[DFT (r2SCAN)] Ca3Y2Pt4 in P21/c: occupation n_4d per Y atom = 1.9, centre of gravity of the occupied Y 4d states with respect to the Fermi energy = -2.65 eV, occupation n_5d per Pt atom = 9.3, centre of gravity of the occupied Pt 5d states with respect to the Fermi energy = -3.25 eV
[DFT (r2SCAN)] Sc3Ni2Rh in P4/mmm: occupation n_3d per Sc atom = 1.9, centre of gravity of the occupied Sc 3d states with respect to the Fermi energy = -2.36 eV, occupation n_3d per Ni atom = 8.9, centre of gravity of the occupied Ni 3d states with respect to the Fermi energy = -2.10 eV, occupation n_4d per Rh atom = 8.4, centre of gravity of the occupied Rh 4d states with respect to the Fermi energy = -2.92 eV
[DFT (r2SCAN)] Ca4Sn2N in I41/amd: occupation n_5s per Sn atom = 1.7, centre of gravity of the occupied Sn 5s states with respect to the Fermi energy = -7.41 eV, occupation n_5p per Sn atom = 3.7, centre of gravity of the occupied Sn 5p states with respect to the Fermi energy = -2.12 eV, occupation n_2p per N atom = 4.9, centre of gravity of the occupied N 2p states with respect to the Fermi energy = -2.46 eV
[r²SCAN+rVV10] TaTe4Ti in C2/m, no. 12: occupation n_3d per Ti atom = 2.9, centre of gravity of the occupied Ti 3d states with respect to the Fermi energy = -2.34 eV, occupation n_5d per Ta atom = 4.0, centre of gravity of the occupied Ta 5d states with respect to the Fermi energy = -2.97 eV, occupation n_5s per Te atom = 1.8, centre of gravity of the occupied Te 5s states with respect to the Fermi energy = -11.54 eV
[r²SCAN+U] As2CoO6 in P-31m, no. 162: occupation n_3d per Co atom = 7.2, centroid of the occupied Co 3d PDOS (E_VBM = 0) = -2.15 eV, occupation n_4s per As atom = 0.7, centroid of the occupied As 4s PDOS (E_VBM = 0) = -10.02 eV, occupation n_4p per As atom = 1.2, centroid of the occupied As 4p PDOS (E_VBM = 0) = -5.93 eV
[r²SCAN+rVV10] AcBr6In2Tl in R3, no. 146: occupation n_6s per Tl atom = 1.9, centroid of the occupied Tl 6s PDOS (E_VBM = 0) = -3.98 eV, occupation n_6p per Tl atom = 0.8, occupation n_5s per In atom = 1.9, centroid of the occupied In 5s PDOS (E_VBM = 0) = -2.23 eV, occupation n_5p per In atom = 0.9
[DFT (r2SCAN)] MoN8Na4Pu3 in Cm, no. 8: occupation n_6d per Pu atom = 1.7, centroid of the occupied Pu 6d PDOS (E_VBM = 0) = -3.50 eV, occupation n_5f per Pu atom = 5.0, centroid of the occupied Pu 5f PDOS (E_VBM = 0) = -1.49 eV, occupation n_4d per Mo atom = 3.8, centroid of the occupied Mo 4d PDOS (E_VBM = 0) = -4.31 eV
[DFT (r2SCAN)] Sr2MgCu4Si3 in P-4m2: occupation n_3d per Cu atom = 9.7, centre of gravity of the occupied Cu 3d states with respect to the Fermi energy = -3.43 eV, occupation n_3p per Si atom = 3.7, centre of gravity of the occupied Si 3p states with respect to the Fermi energy = -2.65 eV
[DFT (r2SCAN)] Bi2ClO4Tl in P4/mmm, no. 123: occupation n_6s per Tl atom = 0.8, centroid of the occupied Tl 6s PDOS (E_VBM = 0) = -5.39 eV, occupation n_6p per Tl atom = 0.7, centroid of the occupied Tl 6p PDOS (E_VBM = 0) = -3.22 eV, occupation n_6s per Bi atom = 1.7, centroid of the occupied Bi 6s PDOS (E_VBM = 0) = -8.34 eV
[DFT (r2SCAN)] BaP2Pd4Sn in P4/mmm, no. 123: occupation n_5p per Ba atom = 6.0, centre of gravity of the occupied Ba 5p states with respect to the Fermi energy = -13.86 eV, occupation n_4d per Pd atom = 9.3, centre of gravity of the occupied Pd 4d states with respect to the Fermi energy = -3.62 eV, occupation n_5s per Sn atom = 1.5, centre of gravity of the occupied Sn 5s states with respect to the Fermi energy = -7.69 eV
[DFT (r2SCAN)] Au2ScZr in P4/mmm, no. 123: occupation n_3d per Sc atom = 1.9, centre of gravity of the occupied Sc 3d states with respect to the Fermi energy = -2.64 eV, occupation n_4d per Zr atom = 3.1, centre of gravity of the occupied Zr 4d states with respect to the Fermi energy = -2.11 eV, occupation n_5d per Au atom = 9.6, centre of gravity of the occupied Au 5d states with respect to the Fermi energy = -5.21 eV
[DFT (r2SCAN)] IrZnGa4 in I4/mcm: occupation n_4p per Ga atom = 2.1, centre of gravity of the occupied Ga 4p states with respect to the Fermi energy = -3.89 eV